Calculated properties

We ran HSE06 on the complex formed by substitutional Au and O at an interstitial site (Au_Si–Oᵢ) in diamond cubic Si (ground-state configuration in each charge state) and found that its relaxation volume in charge state -1 with the Fermi level at the valence band maximum is 13.1 Å^3, its relaxation volume ΔV_rel of the -1 charge state, Fermi energy at the conduction band edge is 16.0 Å^3, its lower bound over defect orientations of the formation energy change per unit tensile biaxial strain in the (001) plane, charge -1, Fermi level at VBM is -141 meV/%, its biaxial strain coefficient of the defect formation energy ((001) plane, tensile positive), highest value over all orientations, charge state -1, Fermi energy at the valence-band edge is -22 meV/%, its dE_f/dε for uniaxial stress ∥ [110] (ε > 0 in tension, q = -1, EF = E_VBM, min. over orientations) is -130 meV/% and its max. dE_f/dε over orientations (uniaxial stress ∥ [110], tensile ε > 0, q = -1, EF = E_VBM) is 35 meV/%.

When N on O's site next to Na on Mg's site in MgO (Fm-3m) (in its lowest form at each charge) is calculated with DD-r2SCAN (remark: not checked against measurements), the relaxation volume in charge state +3 with the Fermi level at the valence band maximum is 24.2 Å^3 and the relaxation volume ΔV_rel of the +3 charge state, Fermi energy at the conduction band edge is 55.3 Å^3.

When the complex formed by a Hf atom occupying an Al lattice site and a Zn atom occupying an Al lattice site (Hf_Al–Zn_Al) in alpha-Al₂O₃ (ground-state configuration in each charge state) is calculated with DD-r2SCAN (remark: not checked against measurements), the relaxation volume in charge state -1 with the Fermi level at the valence band maximum is 17.3 Å^3 and the relaxation volume ΔV_rel of the -1 charge state, Fermi energy at the conduction band edge is 9.2 Å^3.

When Ni at an interstitial site (Niᵢ) in monoclinic HfO₂ (ground-state configuration in each charge state) is calculated with r²SCAN (remark: not checked against measurements), the relaxation volume of the defect with charge 0 is 5.3 Å^3, the formation energy sensitivity to equibiaxial tensile strain in the (001) plane for the defect with charge 0, ∂E_form/∂ε is -113 meV/% and the strain coefficient of the formation energy for uniaxial stress along [100], tension positive, charge state q = 0 is -17 meV/%.

When the complex formed by a S atom occupying an O lattice site and Cu at an interstitial site (S_O–Cuᵢ) in alpha-quartz SiO₂ (P3₂21, no. 154) (ground-state configuration in each charge state) is calculated with DD-r2SCAN (remark: not checked against measurements), the relaxation volume in charge state +1 with the Fermi level at the valence band maximum is 29.3 Å^3, the relaxation volume ΔV_rel of the +1 charge state, Fermi energy at the conduction band edge is 49.9 Å^3, the strain derivative of the defect formation energy, dE_f/dε, for biaxial tension in the (001) plane, q = +1, EF at the VBM is -128 meV/%, the dE_f/dε for uniaxial stress ∥ [100] (ε > 0 in tension, q = +1, EF = E_VBM, min. over orientations) is -63 meV/% and the max. dE_f/dε over orientations (uniaxial stress ∥ [100], tensile ε > 0, q = +1, EF = E_VBM) is -49 meV/%.

When interstitial vanadium (V, which isn't a vacancy) in 3C-SiC (F-43m) (in the lowest form on its migration path) is calculated with PBEsol (remark: a rival form or path lies close; not checked against measurements), the relaxation volume in charge state +2 with the Fermi level at the valence band maximum is 13.4 Å^3 and the relaxation volume ΔV_rel of the +2 charge state, Fermi energy at the conduction band edge is 12.2 Å^3.

We ran HSE06 on Sb on Ge's site next to a vacancy of Ge in rutile GeO2 (P42/mnm) (in its lowest form at each charge) (remark: not checked against measurements) and found that its relaxation volume in charge state -3 with the Fermi level at the valence band maximum is 14.0 Å^3, its relaxation volume ΔV_rel of the -3 charge state, Fermi energy at the conduction band edge is -11.4 Å^3, its strain derivative of the defect formation energy, dE_f/dε, for biaxial tension in the (001) plane, q = -3, EF at the VBM is -359 meV/% and its rate of change of formation energy with axial tensile strain, stress applied along [100] only, charge -3, electron chemical potential at the valence band maximum is -99 meV/%.

We ran DD-r2SCAN on the complex formed by an Al atom occupying a Si lattice site and a Si-on-Hf antisite (Al_Si–Si_Hf) in HfSiO₄ (I4₁/amd, no. 141) (ground-state configuration in each charge state) (remark: the pair may not be bound; not checked against measurements) and found that its relaxation volume in charge state -3 with the Fermi level at the valence band maximum is 16.8 Å^3, its relaxation volume ΔV_rel of the -3 charge state, Fermi energy at the conduction band edge is 5.1 Å^3, its strain derivative of the defect formation energy, dE_f/dε, for biaxial tension in the (001) plane, q = -3, EF at the VBM is -253 meV/%, its dE_f/dε for uniaxial stress ∥ [100] (ε > 0 in tension, q = -3, EF = E_VBM, min. over orientations) is -126 meV/% and its max. dE_f/dε over orientations (uniaxial stress ∥ [100], tensile ε > 0, q = -3, EF = E_VBM) is -114 meV/%.